First-principles data

Task: estimate the r2SCAN result for a Cu-on-C substitution in zinc-blende silicon carbide (relaxed off-site Cu, interstitial–vacancy-like configuration, defect charge +3).
Answer: distance r(Cu–C) to the 3 nearest C atoms adjacent to Cu or to its site before relaxation 2.14 Å, k_stretch(Cu–C) for the 3 nearest C neighbouring Cu or its starting site 3.7 eV/Å², distance r(Cu–Si) to the 3 nearest Si atoms adjacent to Cu or to its site before relaxation 2.19 Å, k_stretch(Cu–Si) for the 3 nearest Si neighbouring Cu or its starting site 8.6 eV/Å², copper–silicon separation for the 4th closest Si in the combined coordination environment of Cu and its unrelaxed site 3.42 Å and Cu–Si bond-stretching force constant (4th closest Si atom among the neighbours of Cu and of its original site) -0.6 eV/Å²